Compound  Symmetry  Method  Dissociative adsorption barrier of gas-phase H2O (RPBE) [eV]  Transition-state energy ETS for dissociative adsorption of H2O with the RPBE functional [eV]  Final-state energy EFS for H2O dissociation (adjacent fragments, RPBE) [eV]
ZrAsP (001) surface  P4/nmm  RPBE  1.03  1.03  0.69
NiAs-type PtBi (11-20) surface  -  RPBE  1.11  1.11  0.45